With PBE, we obtain for RePt (Pmma) a net magnetic moment μ of 0.0 μB/atom.
With r²SCAN, we obtain for cadmium orthophosphate (Cd3(PO4)2) (R-3m) an E_f of -2.0 eV per atom.
Calculations on HfO2: the (−111) surface of monoclinic HfO2 with 1 C, 1 O and 2 H added, structure 10c2cc with r²SCAN yield an E − E_start of -3.88 eV.
Calculations on Ag9GaTeS5 (P2_13) with r²SCAN+rVV10 yield a net magnetic moment μ of 0.0 μB/atom.